First-principles data

We ran r2SCAN+rVV10 on Pb$_{4}$MgS$_{5}$ (R$\bar{3}$m, No. 166) and found that its total (electronic + ionic) dielectric constant is 89.2. When Ca$_{2}$ZrTiSi$_{2}$O$_{10}$ (P$\bar{1}$, No. 2) is calculated with PBE0, the total (electronic + ionic) dielectric constant is 19.9.